Calculated properties

| Formula | Space group | System | Functional | Remark | Result |
|---|---|---|---|---|---|
| ZrGa$_{2}$Ba$_{3}$O$_{8}$ (11-22) | P-3m1 | outermost layer Ga, subsurface BaO, from the bulk band edges | HSE | - | ionization energy 5.47 eV |
| ZnGaInO$_{4}$ | P2/m | complex formed by a Mg-for-Zn substitution and a N-for-O substitution, atomically ordered alloy | HSE | shallow levels aren't counted | lowest stable charge -1 e |
| Bi$_{11}$Ba$_{13}$O$_{36}$ (010) | P-1 | outermost layer 4 O, subsurface 2 O | r²SCAN | - | surface energy 0.64 J/m2 |
| MgCu$_{2}$SiSe$_{2}$S$_{2}$ (100) | C2 | outermost layer a half-occupied layer of Cu, subsurface SeS, from the bulk band edges | HSE | - | ionization energy 5.52 eV |